Simulation summary

formula & space group & case & functional & result \\
\hline
tetragonal Ti₂CaPbO₆ & I4̄2m & - & DFT (PBE) & minimum optical phonon frequency ω_min at the Γ point (imaginary modes negative) -162.5 1/cm \\
monoclinic CaCdMg₂S₄ & Cm & - & DFT (PBEsol) & minimum optical phonon frequency ω_min at the Γ point (imaginary modes negative) 50.02 1/cm; mean clamped-ion dielectric constant 4.493; mean long-wavelength refractive index 2.120 \\
rhombohedral K₂ClBr & R3̄m & on the lattice of Tl2ClBr & DFT (PBEsol) & minimum optical phonon frequency ω_min at the Γ point (imaginary modes negative) 81.23 1/cm; mean clamped-ion dielectric constant 2.486; mean long-wavelength refractive index 1.577; refractive index difference ne − no -0.003 \\
ZrNbN2 & P3m1 & - & PET-MAD-S 1.6 (machine-learned potential) & minimum optical phonon frequency ω_min at the Γ point (imaginary modes negative) 83.86 1/cm \\
rhombohedral AlZr₃Hf₃Ge & R3̄ & - & SevenNet-l3i5 (machine-learned potential) & minimum optical phonon frequency ω_min at the Γ point (imaginary modes negative) 70.80 1/cm \\
ZnSiN2 & P3m1 & +1.6% uniaxial strain along [1-100] & DFT (PBEsol) & minimum optical phonon frequency ω_min at the Γ point (imaginary modes negative) 160.9 1/cm \\
LaLuAl2O6 & Imm2 & - & SevenNet-0 (machine-learned potential) & minimum optical phonon frequency ω_min at the Γ point (imaginary modes negative) -79.25 1/cm \\
cubic perovskite AlLaO₃ & - & -1% biaxial strain in the (111) plane & PET-OMat-S (machine-learned potential) & minimum optical phonon frequency ω_min at the Γ point (imaginary modes negative) 136.0 1/cm \\